AM05 predicts that L12 Ag3Au (Pm-3m, no. 221) has a single-crystal elastic constant C44 of 59.08 GPa, a Voigt-Reuss-Hill Poisson ratio ν_VRH of 0.363, an aggregate compressional wave velocity VP of 3.650 km/s, a shear sound speed (polycrystalline) of 1.690 km/s and a Debye temperature ΘD from the average sound velocity of 220.7 K.
PET-OMat-S (machine-learned potential) predicts that BaAu3Ga4 (P4/mmm) has a single-crystal elastic constant C44 of 20.37 GPa, a Voigt-Reuss-Hill Poisson ratio ν_VRH of 0.366, an aggregate compressional wave velocity VP of 3.012 km/s, a shear sound speed (polycrystalline) of 1.383 km/s and a Debye temperature ΘD from the average sound velocity of 164.6 K.